DFT results

According to PBEsol, Te-site P (site 1 of 2) in monoclinic Y6ZnTe3S2 (C2/m) (1 out of 9) has a density of states within about 0.4 eV of the Fermi level of 0.442 states/eV per atom.
At the HISS level, hexagonal ZrWN2 (P-6m2) shows a density of states within about 0.4 eV of the Fermi level of 0.282 states/eV per atom.
According to HSE12, Ni-site Pd in cubic MgIrNiGa (F-43m) (1 out of 8) has a density of states within about 0.4 eV of the Fermi level of 0.292 states/eV per atom.
According to PBEsol, orthorhombic CuPt4Pd3 (Fmmm) has a density of states within about 0.4 eV of the Fermi level of 1.232 states/eV per atom.
At the mBEEF level, N-site B (site 1 of 6) in triclinic Hf3Zr4CN6 (P1) (1 out of 12) shows a density of states within about 0.4 eV of the Fermi level of 0.275 states/eV per atom.
At the HSEsol level, Ti-site Cr in orthorhombic HfTi2N (Cmmm) (1 out of 18) shows a density of states within about 0.4 eV of the Fermi level of 0.319 states/eV per atom.
At the r²SCAN level, a neutral Ge-on-Si antisite (next to 3 Ge, 3 Mo, 2 Si and 2 W) in WMoGe2Si2 (Amm2) (36-atom cell) shows a density of states within about 0.4 eV of the Fermi level of 0.150 states/eV per atom.
According to r²SCAN, tetragonal La2Cu4Zn3In (P-4m2) has a density of states within about 0.4 eV of the Fermi level of 0.629 states/eV per atom.